Simulation summary

rhombohedral Sc4PdAg2Al (No. 166) by r2SCAN => interband contribution to ε_2 at 0.5 eV 57, interband contribution to ε_2 at 0.75 eV 34, interband contribution to ε_2 at 1 eV 21, interband contribution to ε_2 at 1.25 eV 15, interband contribution to ε_2 at 1.5 eV 12, interband contribution to ε_2 at 2 eV 12
tetragonal Mg2NiAu4 (No. 139) by r2SCAN => interband contribution to ε_2 at 3 eV 7.5, interband contribution to ε_2 at 5 eV 4.4
trigonal Sn3As2Te6 (No. 147) by r2SCAN+rVV10 => interband contribution to ε_2 at 0.5 eV 4.7, interband contribution to ε_2 at 0.75 eV 6.6, interband contribution to ε_2 at 1 eV 16, interband contribution to ε_2 at 1.25 eV 15, interband contribution to ε_2 at 1.5 eV 21, interband contribution to ε_2 at 2 eV 20
monoclinic Ba3Zn2Bi2Sb2 (No. 12) by r2SCAN+rVV10 => interband contribution to ε_2 at 3 eV 15, interband contribution to ε_2 at 5 eV 6.8
Zr6Co2Ir (Immm) by r2SCAN => interband contribution to ε_2 at 3 eV 17, interband contribution to ε_2 at 5 eV 11
tetragonal Ni2PtSi (No. 140) by r2SCAN => interband contribution to ε_2 at 0.5 eV 59, interband contribution to ε_2 at 0.75 eV 42, interband contribution to ε_2 at 1 eV 46, interband contribution to ε_2 at 1.25 eV 44, interband contribution to ε_2 at 1.5 eV 36, interband contribution to ε_2 at 2 eV 30
orthorhombic HfTaCo (No. 46) by r2SCAN => interband contribution to ε_2 at 3 eV 17, interband contribution to ε_2 at 5 eV 9.5
CaAgAu2Al2 (P-3m1) by r2SCAN => interband contribution to ε_2 at 0.5 eV 61, interband contribution to ε_2 at 0.75 eV 46, interband contribution to ε_2 at 1 eV 27, interband contribution to ε_2 at 1.25 eV 20, interband contribution to ε_2 at 1.5 eV 14, interband contribution to ε_2 at 2 eV 13
tetragonal Sr2Mg3AlSn4 (No. 115) by r2SCAN => interband contribution to ε_2 at 3 eV 20, interband contribution to ε_2 at 5 eV 4.3
tetragonal Y2Pt4GaGe3 (No. 115) by r2SCAN => interband contribution to ε_2 at 0.5 eV 64, interband contribution to ε_2 at 0.75 eV 38, interband contribution to ε_2 at 1 eV 27, interband contribution to ε_2 at 1.25 eV 23, interband contribution to ε_2 at 1.5 eV 17, interband contribution to ε_2 at 2 eV 11
hexagonal Zr3CuAu2Al3 (No. 189) by r2SCAN => interband contribution to ε_2 at 0.5 eV 68, interband contribution to ε_2 at 0.75 eV 44, interband contribution to ε_2 at 1 eV 39, interband contribution to ε_2 at 1.25 eV 37, interband contribution to ε_2 at 1.5 eV 28, interband contribution to ε_2 at 2 eV 26
tetragonal HfZr2Ga9 (No. 123) by r2SCAN => interband contribution to ε_2 at 3 eV 16, interband contribution to ε_2 at 5 eV 12
cubic CrFe3 (No. 223) by r2SCAN => interband contribution to ε_2 at 3 eV 21, interband contribution to ε_2 at 5 eV 7.8
Y5ZnSi2 (I4/mcm) by r2SCAN => interband contribution to ε_2 at 3 eV 8.3, interband contribution to ε_2 at 5 eV 7.9
monoclinic Ti2RuS4 (No. 12) by r2SCAN => interband contribution to ε_2 at 3 eV 9.6, interband contribution to ε_2 at 5 eV 7.8
hexagonal Ti4GaSnC2 (No. 187) by r2SCAN => interband contribution to ε_2 at 0.5 eV 32, interband contribution to ε_2 at 0.75 eV 34, interband contribution to ε_2 at 1 eV 31, interband contribution to ε_2 at 1.25 eV 26, interband contribution to ε_2 at 1.5 eV 23, interband contribution to ε_2 at 2 eV 20